Calculated properties

Compound; Symmetry; System; Method; Remark; Result
Ti-site co-substituted BaTiO3 perovskite (1 Mg + 1 W, 8-f.u. cell); -; minimum-energy arrangement among those tried, cell and ions relaxed to zero stress, Cm, pseudocubic directions a ≤ b ≤ c, single-domain state, fixed cell, 0 K; DFT (LDA); "the same calculation in r2SCAN+rVV10 missed its lab check; the cell is polar, so this may be a frozen ferroelectric's response"; "orientationally averaged static dielectric constant 99.9; total (electronic + ionic) dielectric constant along a 119; static dielectric constant along b 119; static εr along c 61.5"
H-covered Ge(100)-p(2×1) with all dimers doubly occupied (one H per dimer Ge); -; "surface Ge atom (bonded to 3 Ge, and to Si of the adsorbate; 0.1 Å above the adsorbate-free surface's top heavy atom) beside the adsorbed product of the step Ge-H* + SiH2(NEt2)2 → Ge-SiH2(NEt2)* + HNEt2, 0.78 nm⁻² coverage"; r2SCAN on r2SCAN+rVV10 geometries; the product may have lower forms; "Bader effective charge of germanium in the ground state -0.19 e; net Bader charge of the core-ionized germanium atom, core-hole charge included -0.62 e"
cleavage of the Si–Si bond in the Si cluster model Si(SiH3)F2-SiH3 by aqueous HF2⁻; -; 6 extra explicit H2O, [etchant] = 1 M, associative pathway; LC-ωPBE-D3(BJ)/SMD//B3LYP-D4; "this method missed its lab check; in ωB97M-V/SMD it lies below a neighboring minimum, so is no barrier from that side"; ΔG_TS4 relative to the sum of the isolated reactants (transfer of 2 H, T = 25 °C) 39.4 kJ mol⁻¹
beta-gallium oxide; C2/m, no. 12; substitutional phosphorus on the oxygen site, O site with Ga coordination number 3 and average bond distance 1.91 Å, supercell moment 1 μB for charge 0, 0 μB for charge -1; DD-r2SCAN + one-dimensional multiphonon theory with HSE06 coupling; "one charge is never the lowest (negative U); depends on where the coupling is taken; such values missed their lab check badly, and real capture can be far faster"; electron capture cross section by direct multiphonon emission at 300 K for the defect in charge state 0 1e-16 cm²
gaseous Co(CO)(NO)(PMe3); -; name: carbonyl(nitrosyl)(trimethylphosphine)cobalt; G0W0@ωB97X-D3(BJ)//ωB97X-D3(BJ); "not checked against measurements; spin-contaminated"; "binding energy of occupied level 37, counted from the highest, with levels of like energy grouped 24.9 eV; binding energy of occupied level 38, counted from the highest, with levels of like energy grouped 33.4 eV; binding energy of occupied level 39, counted from the highest, with levels of like energy grouped 34.3 eV"
rutile (titanium dioxide); -; substitutional osmium on the titanium site, charge +2, spin 1, about C2h symmetry, nucleus: O with 3 Ti at 1.90 to 1.97 Å, 5.44 Å from the atom with the most spin, mean of 2 alike; PBEsol on HSE06 geometries; -; "Fermi contact hyperfine coupling a_iso of ¹⁷O -1.44 MHz; anisotropic part b of the ¹⁷O hyperfine interaction (A∥ = a_iso + 2b) -0.09 MHz; CQ(¹⁷O) 0.98 MHz; net spin within the atom's Voronoi cell 0.001 electrons"
bare (1-102) surface of α-Al2O3; -; "surface Al atom (bonded to 5 O, and to O of the adsorbate; 0.2 Å below the adsorbate-free surface's top heavy atom) beside intact adsorbed MeOH, 0.82 nm⁻² coverage"; PBEsol ΔSCF on r2SCAN+rVV10 geometries; its calibration, in a metal, may not carry over; Al 2p3/2 binding energy (referenced to the vacuum level of the adsorbate-free surface, calibrated to one measured line) 79.06 eV
HfO2 with an amorphous structure; -; one triplet O2 molecule, most stable site in a single supercell, center 1.98 Å from the nearest unperturbed host atom, shortest guest–host distance d(O–O) = 2.16 Å; r2SCAN on r2SCAN+rVV10 geometries; "not checked against measurements; a learned potential made the glass; the search can miss sites where the gas takes an electron or reacts; the gas is partly an ion, which semilocal DFT favours; some of the gas's spin passes to the glass"; insertion energy (from the gas phase, negative when bound) 1.56 eV
a-In-Ga-O (cation ratio In:Ga = 2:1); -; In atom (bonded to 6 O at 2.13 to 2.46 Å), pristine, quenched model 7; HSE06 on r2SCAN geometries; "such values missed their lab check, which had only other elements; a learned potential made the glass"; ¹¹⁵In C_Q 184 MHz
bare Si(111), with adatoms and rest atoms (2×2); -; N atom (bonded to 2 H and C) of intact adsorbed aniline, coverage 0.65 per nm²; r2SCAN+rVV10; the real surface's full reconstruction is left out; "bond distance R(N–H) 1.01 angstrom; bond distance R(N–C) 1.38 angstrom; vertical distance above the highest heavy atom of the adsorbate-free surface 2.3 angstrom"
hexagonal lanthanum oxide; -; substitutional silicon on the lanthanum site, net spin moment: 1 μB for charge 0, 0 μB for charge -1, metastable defect configuration for charge 0; DD-r2SCAN; "one charge is never the lowest (negative U); such values missed their lab check"; "E_rel (q = 0, from the q = -1 geometry) 1.41 eV; HR factor, q = 0, starting at the q = -1 geometry 39; ħω_eff, charge state q = 0, along the 0/-1 configuration coordinate 32 meV; E_rel (q = -1, from the q = 0 geometry) 1.36 eV; HR factor, q = -1, starting at the q = 0 geometry 36; ħω_eff, charge state q = -1, along the 0/-1 configuration coordinate 33 meV"
adsorbate-free (100) surface of Si0.5Ge0.5 with p(2×2)-ordered tilted dimers; -; "C atom (bonded to 2 H and 2 C; one of 2 alike) of intact adsorbed Ru(EtCp)2, 0.82 nm⁻² coverage"; HSE06 ΔSCF on r2SCAN+rVV10 geometries; "its lab check passed, but had no case like this; one random arrangement of the alloy; partly dissociated, with a bond stretched by over 18%"; C 1s binding energy (referenced to the vacuum level of the adsorbate-free surface, calibrated to one measured line) 290.07 eV
α-tin monoxide; P4/nmm, no. 129; substitutional sodium on the tin site, charge -1, atom: Sn with 4 O at 2.16 to 2.28 Å, 3.4 Å from the defect; r2SCAN ΔSCF; such values missed their lab check, which had only other elements; "EB(Sn 3d) − EB(Sn 3d, perfect crystal) -0.37 eV; Sn 3d BE shift due to initial-state effects, relative to the perfect lattice -0.37 eV; screening contribution to the Sn 3d binding-energy shift with respect to the pristine crystal 0.00 eV"
HZO; Pc, no. 7; gallium–gallium complex (Ga(Hf)–Ga(Hf)), polar orthorhombic phase, Hf and Zr in alternate (001) planes, charge -1, spin 1/2, about C1 symmetry, nucleus: O with 1 Hf at 2.04 Å, 1 Ga at 2.16 Å, 1 Zr at 2.16 Å and 1 O at 2.27 Å, 2.27 Å from the atom with the most spin; r2SCAN on HSE06 geometries; "this charge is never the stable one; in a test radical the isotropic part was over 25% off the all-electron value"; "Fermi contact hyperfine coupling a_iso of ¹⁷O -74.8 MHz; anisotropic part b of the ¹⁷O hyperfine interaction (A∥ = a_iso + 2b) -45.3 MHz"
one additional Co atom in an amorphous SiO2 network carrying one OH group per six Si atoms; -; lowest-energy site per supercell, averaged over supercells; DD-PBE0 on r2SCAN geometries; "not checked against measurements; the glass is a bond-switching model; an electronic state is unsure"; ε(0/-) − Ev 8.60 eV
a-In–Ga–Zn–O with cation ratio In:Ga:Zn = 2:1:3; -; "In atom (bonded to 6 O; 3.97 Å from the defect) at interstitial H (charge -1; as H on metal; nearest metals Zn at 1.7 Å, Ga at 1.8 Å, In at 2.6 Å, Ga at 3.0 Å and Zn at 3.0 Å)"; DFT-r2SCAN; "not checked against measurements; a learned potential made the glass; usually not the lowest form at this charge; without the cell's charged background, about 0.2 eV higher per unit of positive charge; with the core hole its sign may differ"; "initial-state chemical shift of the In 1s binding energy from its mean in the defect-free film -0.03 eV; In 1s binding energy shift without final-state effects, relative to the same atom in the absence of the defect -0.11 eV"
Al2O3/GaN(0001); -; "Ga atom (bonded to 1 H at 1.66 Å and 3 N at 1.92 to 1.94 Å; bonded to the added H; 0.9 Å into the GaN from the interface at the Ga face (0001) of GaN) at an O vacancy with added 2 H (charge +2; 0.9 Å into the amorphous Al2O3 from the interface at the Ga face (0001) of GaN) in a stack"; DFT-HSE06; "one small model of the interface; the glass has partly ordered"; ground-state Ga partial charge from intrinsic atomic orbitals 0.75 e
gas-phase reaction Ni(CH2CHCH2)Cp → NiHCp + CH2CCH2; -; -; transition-state theory on PBE0-D3(BJ) with Lindemann falloff; "the same calculation in ωB97M-V missed its lab check on main-group rates; the saddle lies below the separated products; a bond opens before this saddle, over an unknown barrier; the products need a change of spin"; log10 of the upper-bound first-order rate constant (s⁻¹) at 300 °C under 100 Pa of N2 -2.9
β-Si3N4(0001) covered with NH2 (6.0 nm⁻²) and NH (6.0 nm⁻²); -; band of the antisymmetric N-H stretch of NH2 bonded to Hf (2 modes per cell) at the reacting site after the step N-Hf(NH2)(NMe2)2* + NH3 → N-Hf(NH2)2(NMe2)* + HNMe2 (earlier: Hf(NMe2)4 binds at N-H and loses NMe2 as HNMe2, then NH3 replaces the grafted group's NMe2 with NH2, releasing HNMe2), cell area 1.5 nm²; DFT-PBEsol; "such values missed their lab check in r2SCAN+rVV10; another conformer than in r2SCAN+rVV10; the product may have lower forms"; intensity-weighted mean harmonic frequency 3508 1/cm
MgAl2O4 spinel; Fd-3m; interstitial Fe, in the growth that favours it most, with chemical potentials relative to the elements of 0 eV for Fe; r2SCAN with HSE06 band edges; "a lower state may be missing; not checked against measurements"; "E_form at the VBM (q = +2) -2.65 eV; E_form at the VBM (q = +1) 2.12 eV; E_form at the VBM (q = 0) 8.34 eV; E_form at the VBM (q = -1) 15.04 eV; E_form at the VBM (q = -2) 22.79 eV; energy of defect formation with the Fermi level at the gap centre 4.53 eV"
aluminum arsenide; F-43m, no. 216; under uniaxial tension along [211], all other stress components relaxed; DFT-r2SCAN; -; "transverse strain perpendicular to the loading direction and to [01-1] at 15% tensile strain -2.8 %; transverse strain perpendicular to the loading direction and to [01-1] at 17.5% tensile strain -3.2 %; transverse strain perpendicular to the loading direction and to [01-1] at 20% tensile strain -3.5 %; transverse strain perpendicular to the loading direction and to [01-1] at 22.5% tensile strain -3.9 %"
low-density a-InGaZnO4 (ρ = 5.24 g/cm³); -; "O atom (of a hydroxyl; neighbours Zn at 2.12 Å (which has 4 O), In at 2.29 Å (5 O), In at 2.60 Å (6 O); H at 0.986 Å; 0.99 Å from the defect) at interstitial H (charge +1; as a hydroxyl; nearest metals Zn at 2.6 Å, Zn at 2.6 Å, In at 2.8 Å, In at 2.9 Å and Ga at 3.2 Å)"; r2SCAN with a full core hole; "such values missed their lab check; a learned potential made the glass"; "O K-edge absorption onset shift relative to the same atom without the defect 1.42 eV; E_centroid(with defect) − E_centroid(without defect) for the same atom's O K-edge absorption 0.75 eV"
Ga vacancy near the HfO2/GaAs(110) interface; -; interface 2, lower (110) surface of GaAs adjoining HfO2: site 1.1 Å within GaAs, bonded to 3 As + 1 O; DFT-HSE06; "one site in one model; shallow levels aren't counted; includes a wider rearrangement of the stack; the defect moves or rebonds away from this site"; "equilibrium charge state with EF = E_VBM of GaAs 0.00 e; most stable defect charge when the Fermi energy is at the bottom of the GaAs conduction band -3 e"
magnesium oxide; -; sodium–gallium complex (Na(Mg)–Ga(Mg)), charge -1, spin 1/2, about C2v symmetry, nucleus: Mg with 6 O at 2.03 to 2.12 Å, 4.31 Å from the atom with the most spin, mean of 2 alike; r2SCAN on HSE06 geometries; this charge is never the stable one; "²⁵Mg quadrupolar coupling constant CQ -4.22 MHz; net spin within the atom's Voronoi cell 0.009 electrons"
Ar segregated at the Σ3 (111)[1-10] symmetric tilt grain boundary in fcc Cu; -; replacing Cu at the grain-boundary plane, solute density 1/0.66 nm⁻²; DFT-r2SCAN; this method missed its lab check; energy of the segregated solute minus that of the solute on a substitutional site in bulk Cu 0.06 eV
gas-phase reaction Hf(CH3O)(MeCp)2(CH3) + B(OH)(OSiH3)2 → Hf(OB(OSiH3)2)(CH3O)(MeCp)2 + CH4; -; "second reactant: a molecular model of boron's hydroxyl; surface modeled: silica"; transition-state theory with Eckart tunneling on r2SCAN-D4//ωB97X-D3(BJ); "not checked against measurements; another of the model's groups binds in the highest saddle, which may lie too low"; "log10 rate constant (cm3 molecule-1 s-1, 100 °C, high-P limit) -20.0; log10 rate constant (cm3 molecule-1 s-1, 200 °C, high-P limit) -19.7; log10 rate constant (cm3 molecule-1 s-1, 300 °C, high-P limit) -19.4; log10 rate constant (cm3 molecule-1 s-1, 400 °C, high-P limit) -19.2"
V_Si near the interface of HfO2/SiO2 on Si(110); -; 4.4 Å into the Si from interface 4, the lower (110) face of Si against SiO2, at a site bonded to 4 Si; DFT-r2SCAN; "one site in one model; one charge is only metastable; the same calculation in HSE06 missed its lab check"; ε(-1/-2) − E_VBM, Si 0.83 eV
diffusive transport of zinc along the Ir(111)/TiN(111) coincidence interface (TiN terminated by Ti); -; 16:13 coincidence cell, rotation angle 13.9°, TiN strained by 0.8% and 0.8%; RPBE; "the same calculation in r2SCAN missed its lab check; an idealized interface; metastable, as the host can rebuild around the defect"; ΔE for moving the solute from its most stable bulk Ir site to the segregation site (negative = downhill) -0.19 eV
interstitial C near the interface of nitrided SiO2 on the polar faces of 4H-SiC; -; 1.2 Å into the amorphous SiO2 from interface 1, the Si face, (0001), of 4H-SiC against nitrided SiO2, bonded to 1 C + 1 H at charge +2, bonded to 1 C + 1 H + 2 Si at charge -2; DFT-HSE06; "one site in one model; the defect moves or rebonds away from this site; not converged with the cell's size; this method missed its lab check"; "thermodynamic transition level ε(+2/+1) relative to the 4H-SiC valence band maximum 0.67 eV; (+2/+1) level below EC of 4H-SiC 2.47 eV; (+2/+1) charge transition level above the a-SiO2 VBM 3.22 eV; trap depth below the conduction band of amorphous SiO2, +2/+1 transition 4.25 eV"
H monomer on W(211); -; -; RPBE; not checked against measurements; energy of adsorption from the free atom (negative for stable adsorption) -3.205 eV
α-quartz silica; P3_221, no. 154; copper–tin complex (Cu(i)–Sn(Si)), charge +2, spin 1/2, about C1 symmetry, nucleus: O with 2 Si at 1.62 to 1.65 Å, 2.58 Å from the atom with the most spin; DFT-HSE06; -; atomic p spin population ρp (PAW sphere) 0.009 electrons
wet etching of the Si-C bond of SiF3-CH=CH2 by OH⁻ (cluster for a low-k film before or after plasma treatment); -; 3 extra explicit H2O, [etchant] = 1 M, associative pathway; LC-ωPBE-D3(BJ)/SMD//B3LYP-D4; this method missed its lab check; "Gibbs free energy barrier at 25 °C (largest rise from the reactants or any preceding minimum) 130.0 kJ mol⁻¹; log₁₀(k_TST/s⁻¹) per bond (25 °C, [etchant] = 1 M) -10.0"